Compound & Space group & Case & Method & Remark & Result \\
\hline
gas-phase reaction GaFI$_{2}$ + HI → GaI$_{3}$ + HF & - & - & CCSD(T)//ωB97X-D3(BJ) & the same calculation in ωB97M-V missed its lab check on activation energies; its basis overbinds saddles with such heavy atoms, so the barrier is probably too low & activation enthalpy at 298 K (from separated reactants, singlet path) -11.5 kJ/mol \\
rearranged form of bare C54-TiSi$_{2}$(001), after adsorbing 7.7 Br per nm² & - & periodic surface cell, 1.57 nm² in area & rev-vdW-DF2//r²SCAN+rVV10 & a rebuilt layer, which a real surface needn't reach & work function 5.40 eV; change in work function from the unmodified surface 0.82 eV \\
Al3Zr & I4/mmm & free-standing 5.38 nm thick (001) film, D023 structure, 37 atomic layers, both faces Al-terminated and cut 2.14 Å above the next Al/Zr layer, 300 K, current along [010], by projection on atomic spheres & r²SCAN & - & share of the ballistic conductance (layer 1 from the top, Al) 3.8 %; share of the ballistic conductance (layer 2 from the top, Al) 0.7 %; share of the ballistic conductance (layer 3 from the top, Zr) 6.8 %; share of the ballistic conductance (layer 4 from the top, Al) 1.6 %; share of the ballistic conductance (layer 5 from the top, Zr) 5.8 %; share of the ballistic conductance (layer 6 from the top, Al) 0.7 % \\
antipolar orthorhombic (Pbca) ZrO2 with Er on 6.25% of the cation sites and compensating vacancies on 1.56% of the O sites & - & clamped to the polar phase's (001) plane at +2% biaxial strain, in its own lowest orientation, one quasi-random Zr30Er2O63 cell & HSE06 on r²SCAN+rVV10 geometries & not checked against measurements; 4f levels left out & highest filled level relative to the polar Pca21 film's (aligned at the anions) -0.09 eV; lowest empty level relative to the polar Pca21 film's (aligned at the anions) 0.05 eV \\
zinc-blende-phase AlN alloyed with As on 2.08% of the anion sublattice & - & σ = 0, Al$_{48}$N$_{47}$As supercell & r²SCAN+rVV10 & not checked against measurements & lattice constant a 4.391 Å \\
stepped Ru(10$\bar{1}$5) with one Ru atom at a depth of 0.8 Å replaced by Ir & - & - & RPBE on rescaled rev-vdW-DF2 geometries & the same calculation in rev-vdW-DF2 missed its lab check on pure metals & substitution energy (Ir taken from solid Ir, Ru returned to solid Ru) -0.31 eV; segregation energy (from the like site 3.9 Å deep, negative if this site is favored) -0.10 eV \\
the aqueous cleavage of the Si-N bond of Si(NHSiH3)2F-NHSiH3 (a cluster model of silicon nitride) by HF with H3PO4 & - & 3 further explicit waters, etchant at 1 mol/L, its parts already together, associative path & LC-ωPBE-D3(BJ)/SMD//B3LYP-D4 & this method missed its lab check & Gibbs energy of the first intermediate relative to the separated reactants (adduct, 25 °C) -10.4 kJ/mol; Gibbs energy of the second transition state relative to the separated reactants (H transfer, 25 °C) -1.9 kJ/mol \\
A-La$_{2}$O$_{3}$ & - & Ge–F defect pair (Ge$_\text{La}$–F$_\text{O}$), charge -1, spin 1/2, on the O site with 4 La at a mean 2.39 Å, about C1 symmetry, nucleus: O with 1 Ge at 1.93 Å and 3 La at 2.37 to 2.56 Å, 1.93 Å from the atom with the most spin & PBEsol on HSE06 geometries & this charge is never the stable one & isotropic ¹⁷O hyperfine coupling a -3.54 MHz; axial ¹⁷O hyperfine coupling b (A∥ = a + 2b) -9.45 MHz; quadrupole coupling eQVzz/h of ¹⁷O -2.47 MHz; net spin on the atom (in its Voronoi cell) 0.071 electrons \\
one hydrogen atom introduced into the amorphous W$_{4}$N structure & - & ensemble average over cells, no zero-point contribution & PBEsol on rescaled r²SCAN geometries & not checked against measurements; for H in metallic glasses such barriers are mostly above the measured ones; a learned potential made the glass & activation energy of permeation (per atom, from H2 gas) 0.56 eV; activation energy of diffusion 0.94 eV \\
single Ru adatom on Ta(110) with 0.25 ML Pb substituted into the top layer & - & - & transition-state theory on PBEsol with r²SCAN+rVV10's prefactor & not checked against measurements; the added element's arrangement is assumed; the prefactor is assumed, and may be tenfold off & rate per path of exchange with a surface atom (25 °C) 0.0078 s⁻¹; rate per path of exchange with a surface atom (100 °C) 6.4 s⁻¹; rate per path of exchange with a surface atom (250 °C) 14000 s⁻¹; rate per path of exchange with a surface atom (400 °C) 950000 s⁻¹ \\
clean Si$_{0.75}$Ge$_{0.25}$(001) (2 × 1) & - & band of the antisymmetric As-H stretch of AsH2 bonded to Si (one mode per cell) at the reacting site after the step AsH3(g) → AsH2* + H* (at the two atoms of one dimer (bare Si and bare Si)), computational cell 2.4 nm² in area & rev-vdW-DF2 & not checked against measurements; the product may have lower forms & infrared intensity (per cell, field normal to the surface) 3.8 km/mol \\
CH$_{3}$CH$_{2}$OH* dissociation to CH$_{3}$CHOH* and H* on the Rh(111) surface at a Cp precoverage of 1.9 nm⁻² & - & slab area 1.57 × 10⁻¹⁴ cm² per cell & harmonic transition-state theory on rev-vdW-DF2 & this method missed its lab check on clean surfaces' barriers; any barrier to entering the layer is left out & log10 of the reaction probability per collision from the gas (300 °C, if the layer doesn't block it) -2.5 \\
gaseous BMePh & - & name: methyl(phenyl)boron & ωB97M-V//ωB97X-D3(BJ) & not checked against measurements & adiabatic ionization energy 5.59 eV \\
clean anatase TiO$_{2}$(101) & - & surface Ti atom (bonded to 5 O, and to F of the adsorbate; 0.7 Å below the adsorbate-free surface's top heavy atom; one of 2 alike) beside intact adsorbed SiF4, adsorption density 0.86 nm⁻² & r²SCAN ΔSCF on r²SCAN+rVV10 geometries & its lab check passed, but had no case like this; at best metastable, as a reacted form is lower; less sure for a transition metal in a compound & core-level Ti 2p3/2 binding-energy shift (relative to the substrate's own line) 0.05 eV; initial-state part of the Ti 2p3/2 shift (relative to the substrate's own line) -0.20 eV; final-state (screening) part of the Ti 2p3/2 shift (relative to the substrate's own line) 0.25 eV \\
amorphous oxide of In and Ga in the atomic ratio 1:5 & - & O atom (of a hydroxyl; neighbours Ga at 2.00 Å (which has 5 O), In at 2.22 Å (6 O), In at 2.32 Å (5 O); H at 0.991 Å; 0.99 Å from the defect) at interstitial H (charge +1; as a hydroxyl; nearest metals Ga at 2.5 Å, Ga at 2.6 Å, In at 2.8 Å, Ga at 2.8 Å and In at 2.9 Å) & HSE06 ΔSCF on r²SCAN geometries & a learned potential made the glass; without the cell's charged background, about 0.2 eV higher per unit of positive charge & core-level O 1s binding-energy shift (relative to its element's mean in the defect-free film) 1.01 eV \\
wurtzite AlN & P63mc & Hf on Al's site next to Ti on Al's site, charge -1, spin 3/2, about C1 symmetry, nucleus: Ti with 4 N at 2.07 to 2.18 Å, part of the defect and with the most spin & HSE & not checked against measurements; the ground state is unsure & quadrupole coupling eQVzz/h of ⁴⁷Ti -22.4 MHz; field-gradient asymmetry η 0.87 \\